C1 Ta1 (space group P6_3mc, no. 186) was studied in DFT-PBE, where its DOS within ~0.4 eV of EF equals 0.367 states/eV per atom. A (001) film of PbF2 (about 8 Å thick) was studied in DFT-PBEsol, where its ionization potential (IP) equals 6.46 eV. Within DFT (r2SCAN), the Au1 Pt1 (10-10) surface (space group R-3m, no. 166) (4.9-Å-thick slab) is found to have a DOS within ~0.2 eV of EF of 0.921 states/eV per atom. Within MACE-MPA-0 (machine-learned potential), the In1 O3 Sc1 (11-20) surface (space group R3c, no. 161) (8.1-Å-thick slab) is found to have a surface energy of 1.31 J m⁻². Within PBE+D3(BJ), As1 Re4 S15 Sn4 (space group P3m1, no. 156) is found to have a unit-cell parameter a of 6.821 Å and a lattice parameter c of 11.65 Å. A (111) film of CdF2 (about 10 Å thick, with Br for the outermost F) was studied in DFT-PBEsol, where its theoretical bandgap equals 1.95 eV. Within DFT-PBEsol, ordered Ga0.4Al0.6Sb (space group C2, no. 5) is found to have a theoretical bandgap of 0.85 eV. The (100) surface of TaMo (space group Cmmm) (6.4 Å film) was studied in DFT-PBEsol, where its ⟨dNN⟩ equals 2.632 Å, its distance between the top and bottom atomic planes of the slab equals 4.686 Å and its shortest interatomic distance equals 2.614 Å. Zirconium on the tantalum site in Nb1 O5 Ta1 (space group P2/m, no. 10) (1 out of 4) was studied in DFT (r2SCAN) (remark: doubtful), where its substitution energy equals 0.97 eV. A neutral Zr vacancy (site 4 of 4) in Hf2Zr4CN5 (space group P3m1) (36-atom cell, from the pure elements) was studied in DFT-PBE (remark: doubtful: it includes the strain energy of another functional's geometry), where its formation energy equals 3.03 eV. Within vdW-DF-cx, W4Ni3 (space group Fmm2) is found to have a DOS within ~0.4 eV of EF of 0.835 states/eV per atom. A neutral vacancy on the silicon sublattice (next to 3 C) in ordered Si2.5Ge0.5C2 (space group Cm, no. 8) (cell size N_atoms = 30) was studied in DFT-PBE, where its average outward displacement of the defect's nearest neighbors equals 0.042 Å and its largest displacement of a host atom equals 1.929 Å. Within HSE06@PBE, α-MgH2 (space group P4_2/mnm, no. 136) is found to have a theoretical bandgap of 4.77 eV. Within DFT-PBE, the Ni2 Si2 Y1 (100) surface (space group I4/mmm, no. 139) (7.9-Å-thick slab) is found to have a ⟨dNN⟩ of 2.395 Å, a distance between the top and bottom atomic planes of the slab of 6.229 Å and a shortest interatomic distance of 2.235 Å. Within r2SCAN+D3(BJ), a neutral Zn vacancy in MgZnO2 (space group P3m1) (under +2% of biaxial strain in the (0001) plane, 36-atom cell) is found to have a total magnetic moment per cell of 2 μB and a highest spin moment of any atom of 0.280 μB. Within PBEsol+D3(BJ), SnGeO4 (space group Pnc2) is found to have a theoretical widest DOS gap near the Fermi level EF of 1.372 eV and a theoretical energy of the lowest unoccupied state relative to the highest occupied state of 1.372 eV. the gamma-Y2Si2O7 (010) surface (5.4-Å-thick slab) was studied in HSE06@PBE, where its theoretical bandgap equals 5.41 eV. A neutral vacancy on the carbon sublattice (site 1 of 2) in C1 Sn1 (space group P6_3mc, no. 186) (cell size N_atoms = 32) was studied in DFT-PBEsol, where its highest spin moment of any atom equals 0.002 μB. A film, in (100) orientation, of F1 Li2 O2 V1 (~9 Å thick, indexed on the ordered crystal's axes) was studied in HSEsol, where its theoretical bandgap equals 0.00 eV. A neutral fluorine interstitial defect in graphite (C) (space group P6_3/mmc, no. 194) (cell size N_atoms = 36) was studied in optB88-vdW, where its theoretical energy of the lowest unoccupied state relative to the highest occupied state equals 0.000 eV. Within DFT (LDA), the Mg1 O6 Sr2 W1 (100) surface (space group I4/m, no. 87) (8.3-Å-thick slab) is found to have an electron affinity (EA) of 3.60 eV. A (001) film of ZrC (about 9 Å thick, with Nb for the outermost Zr) was studied in RPBE, where its theoretical bandgap equals 0.00 eV. Li3 P1 S1 Se3 (space group Cm, no. 8) was studied in DFT (LDA), where its ε(0) equals 7.9. Within MACE-MPA-0 (machine-learned potential), ordered Zn0.25Cd0.75O (space group P-43m, no. 215) is found to have a B0 of 99 GPa.